SnPbS2 (space group No. 38) | r²SCAN | calculated smallest direct gap: 1.148 eV
AlIn2LiCl6 (space group No. 225) | HSE06 | calculated smallest direct gap: 4.264 eV
SnAg2BaS2Te2 (space group No. 5) | PBEsol+D3 (remark: doubtful: it relaxed to a cell whose proportions differ from the given one's by over 8%) | calculated smallest direct gap: 0.348 eV
Al2Ga3In2Sb7 (space group No. 160) | HISS | calculated smallest direct gap: 0.686 eV
AlGaB2N4 (space group No. 8), -0.8% biaxial strain in the (100) plane | PBEsol | calculated smallest direct gap: 3.919 eV
RbInC2O6 (space group R-3) | HSE06 | calculated smallest direct gap: 5.854 eV | shear modulus (Hill average): 22.72 GPa | Young's modulus (Hill average): 59.20 GPa | elastic constant C11: 114.6 GPa | elastic constant C12: 36.26 GPa | elastic constant C13: 33.00 GPa
InScYN3 (space group No. 44), -0.5% biaxial strain in the (001) plane | RS-DDH | calculated smallest direct gap: 2.390 eV
Mg2SiO4 (space group Fd-3m), -2.4% biaxial strain in the (001) plane | optB88-vdW | calculated smallest direct gap: 5.142 eV; vs observed: unstrained Mg2SiO4 (forsterite, Pnma): band gap = 7.8 eV